r2SCAN meta-GGA gives V substituting for Mo in TiMoSi (space group Pnma) (1 in 8) a D(E) averaged from about 0.4 eV below to about 0.4 eV above E<sub>F</sub> of 0.442 states/eV per atom.
HISS predicts that monoclinic LaWN<sub>2</sub> (space group C2/m) has a D(E) averaged from about 0.4 eV below to about 0.4 eV above E<sub>F</sub> of 0.263 states/eV per atom.
r²SCAN+D3(BJ)-ATM+SOC gives neutral interstitial H (H<sub>i</sub>) in tetragonal SrPd<sub>4</sub>Bi<sub>2</sub> (space group I4/mcm) (28 atoms/cell) a D(E) averaged from about 0.4 eV below to about 0.4 eV above E<sub>F</sub> of 0.464 states/eV per atom.
BEEF-vdW gives orthorhombic In<sub>3</sub>GeO<sub>6</sub> (space group Cmc2<sub>1</sub>) a D(E) averaged from about 0.4 eV below to about 0.4 eV above E<sub>F</sub> of 0.114 states/eV per atom.
HSE06 hybrid DFT gives a neutral Rh vacancy (next to 4 Ni and 8 Rh) in Rh3Ni2 (space group I4/mmm) (25-atom cell) (remark: doubtful: the cells may be in different spin or electronic states, so their differences needn't come from the stated change) a D(E) averaged from about 0.4 eV below to about 0.4 eV above E<sub>F</sub> of 0.954 states/eV per atom.
DFT (PBEsol) predicts that As substituting for Ge (As<sub>Ge</sub>) (next to 6 Os and 3 Sc) in hexagonal ScOsGe (space group P-62m) (1-in-9 replacement) has a D(E) averaged from about 0.4 eV below to about 0.4 eV above E<sub>F</sub> of 0.341 states/eV per atom.
HSE06 hybrid DFT predicts that tetragonal Nb<sub>4</sub>O<sub>5</sub> (space group P4<sub>2</sub>/nmc) has a D(E) averaged from about 0.4 eV below to about 0.4 eV above E<sub>F</sub> of 0.174 states/eV per atom.
r2SCAN meta-GGA predicts that YV6Sn6 (space group P6/mmm) has a D(E) averaged from about 0.4 eV below to about 0.4 eV above E<sub>F</sub> of 0.563 states/eV per atom.
HSE06 hybrid DFT predicts that a neutral Sc vacancy (V<sub>Sc</sub>) (next to 2 In and 10 Sc) in cubic Sc<sub>7</sub>In (space group Fm-3m) (32 atoms/cell) has a D(E) averaged from about 0.4 eV below to about 0.4 eV above E<sub>F</sub> of 0.907 states/eV per atom.
HISS predicts that W substituting for Cr (W<sub>Cr</sub>) in tetragonal VCr<sub>2</sub>Mn<sub>3</sub> (space group P4/mmm) (1-in-8 replacement) has a D(E) averaged from about 0.4 eV below to about 0.4 eV above E<sub>F</sub> of 0.692 states/eV per atom.
BLYP predicts that a neutral Ge vacancy (V<sub>Ge</sub>) (site 3 of 4) in trigonal SnSi<sub>5</sub>C<sub>2</sub>Ge<sub>4</sub> (space group P3m1) (36 atoms/cell) has a D(E) averaged from about 0.4 eV below to about 0.4 eV above E<sub>F</sub> of 0.189 states/eV per atom.
SCAN predicts that a neutral Ga-on-Mg antisite defect (Ga<sub>Mg</sub>) in hexagonal Mg<sub>3</sub>Ru<sub>2</sub>Ga<sub>3</sub> (space group P-62m) (24 atoms/cell) has a D(E) averaged from about 0.4 eV below to about 0.4 eV above E<sub>F</sub> of 0.463 states/eV per atom.
HSE06 hybrid DFT gives a neutral native yttrium interstitial (Yᵢ) in tetragonal YMn₂Ge₂ (space group I4/mmm) (supercell of 25 atoms) a D(E) averaged from about 0.4 eV below to about 0.4 eV above E<sub>F</sub> of 0.334 states/eV per atom, a spin polarization around the Fermi energy of -42.34 %, a total spin moment per cell of 37.27 Bohr magnetons and a largest on-site spin moment of 3.994 Bohr magnetons.
OFR2 predicts that a neutral Ba vacancy (V<sub>Ba</sub>) in cubic Ba<sub>2</sub>HfMoO<sub>6</sub> (space group Fm-3m) (40 atoms/cell) has a D(E) averaged from about 0.4 eV below to about 0.4 eV above E<sub>F</sub> of 0.398 states/eV per atom, a spin polarization around the Fermi energy of 31.93 %, a total spin moment per cell of 2.577 Bohr magnetons and a largest on-site spin moment of 0.516 Bohr magnetons.
r2SCAN meta-GGA gives trigonal Hf<sub>2</sub>Ta<sub>2</sub>SSe<sub>7</sub> (space group P3m1) a D(E) averaged from about 0.4 eV below to about 0.4 eV above E<sub>F</sub> of 0.343 states/eV per atom.
rev-vdW-DF2 gives rhombohedral Ir<sub>3</sub>NiB<sub>3</sub> (space group R-3) a D(E) averaged from about 0.4 eV below to about 0.4 eV above E<sub>F</sub> of 0.367 states/eV per atom.
r²SCAN+SOC gives orthorhombic MoRh<sub>2</sub> (space group Pnma) a D(E) averaged from about 0.4 eV below to about 0.4 eV above E<sub>F</sub> of 0.649 states/eV per atom.
MS0 gives a neutral Pd vacancy (V<sub>Pd</sub>) (site 2 of 3) in monoclinic Pd<sub>3</sub>NiSi<sub>4</sub> (space group Pm) (32 atoms/cell) a D(E) averaged from about 0.4 eV below to about 0.4 eV above E<sub>F</sub> of 0.280 states/eV per atom.
LAK gives Ni substituting for Co (Ni<sub>Co</sub>) in rhombohedral Co<sub>2</sub>AuSn<sub>4</sub> (space group R-3m) (1-in-8 replacement) a D(E) averaged from about 0.4 eV below to about 0.4 eV above E<sub>F</sub> of 0.487 states/eV per atom.
SOGGA predicts that NbCo4Al (space group F-43m) has a D(E) averaged from about 0.4 eV below to about 0.4 eV above E<sub>F</sub> of 1.241 states/eV per atom, a spin polarization around the Fermi energy of -1.02 % and a largest on-site spin moment of 0.021 Bohr magnetons.
r²SCAN+SOC gives a neutral Nb-on-Pd antisite in NbPd2Al (space group P4/mmm) (32-atom cell) a D(E) averaged from about 0.4 eV below to about 0.4 eV above E<sub>F</sub> of 0.588 states/eV per atom.
r2SCAN meta-GGA predicts that a neutral Pt vacancy (V<sub>Pt</sub>) (next to 5 Cu, 1 Ni and 6 Pt) in orthorhombic Pt<sub>3</sub>NiCu<sub>4</sub> (space group Amm2) (32 atoms/cell) has a D(E) averaged from about 0.4 eV below to about 0.4 eV above E<sub>F</sub> of 0.754 states/eV per atom, a spin polarization around the Fermi energy of -30.16 %, a total spin moment per cell of 3.444 Bohr magnetons and a largest on-site spin moment of 0.762 Bohr magnetons.
DFT (PBEsol) predicts that orthorhombic RuWNiCuAl<sub>4</sub> (space group Fmm2) has a D(E) averaged from about 0.4 eV below to about 0.4 eV above E<sub>F</sub> of 0.358 states/eV per atom, an arithmetic mean of the Voigt and Reuss shear moduli of 82.56 GPa, a Young's modulus E in the Hill approximation of 213.7 GPa, an ω<sub>max</sub>(Γ) of the simulation cell of 398.8 cm^-1, a Poisson's ratio (Hill) of 0.294 and a longitudinal sound speed in the polycrystalline material of 5.941 km/s.
r2SCAN meta-GGA predicts that Cd substituting for In (Cd<sub>In</sub>) in cubic Sr<sub>3</sub>InO (space group Pm-3m) (1-in-8 replacement) has a D(E) averaged from about 0.4 eV below to about 0.4 eV above E<sub>F</sub> of 0.621 states/eV per atom.
GAM gives Ti substituting for Zr (Ti<sub>Zr</sub>) (next to 1 B and 5 N) in tetragonal Zr<sub>5</sub>BN<sub>4</sub> (space group I4/m) (1-in-15 replacement) a D(E) averaged from about 0.4 eV below to about 0.4 eV above E<sub>F</sub> of 0.294 states/eV per atom.
r2SCAN meta-GGA predicts that Ge substituting for Cu in CuO (space group P42/mmc) (1 in 16) has a D(E) averaged from about 0.4 eV below to about 0.4 eV above E<sub>F</sub> of 0.577 states/eV per atom.
SG4 predicts that a neutral Zn interstitial in Ca3Au4Zn2In2 (space group P-3m1) (33-atom cell) has a D(E) averaged from about 0.4 eV below to about 0.4 eV above E<sub>F</sub> of 0.441 states/eV per atom.
DFT (PBEsol) predicts that Ga substituting for Au (Ga<sub>Au</sub>) (6-fold site) in monoclinic Au<sub>3</sub>Sb<sub>2</sub> (space group P2<sub>1</sub>/c) (1-in-18 replacement) has a D(E) averaged from about 0.4 eV below to about 0.4 eV above E<sub>F</sub> of 0.356 states/eV per atom.
HISS gives Bi2Te3-type In<sub>2</sub>Te<sub>3</sub> (space group R-3m) a D(E) averaged from about 0.4 eV below to about 0.4 eV above E<sub>F</sub> of 0.191 states/eV per atom.
r2SCAN meta-GGA gives Ge substituting for Bi (Ge<sub>Bi</sub>) (site 1 of 2) in hexagonal Ni<sub>2</sub>InBi (space group P-6m2) (1-in-9 replacement) a D(E) averaged from about 0.4 eV below to about 0.4 eV above E<sub>F</sub> of 0.610 states/eV per atom.
DFT (PBEsol) gives Cr substituting for Mo (Cr<sub>Mo</sub>) (next to 6 Mo, 4 Nb and 4 Ti) in monoclinic Ti<sub>2</sub>NbMo<sub>3</sub> (space group C2) (1-in-12 replacement) a D(E) averaged from about 0.4 eV below to about 0.4 eV above E<sub>F</sub> of 0.966 states/eV per atom.
DFT (PBEsol) predicts that Zn substituting for Al (next to 6 Al, 3 Cu and 3 Ti) in Ti2CuAl (space group P3m1) (1 in 8) has a D(E) averaged from about 0.4 eV below to about 0.4 eV above E<sub>F</sub> of 0.907 states/eV per atom.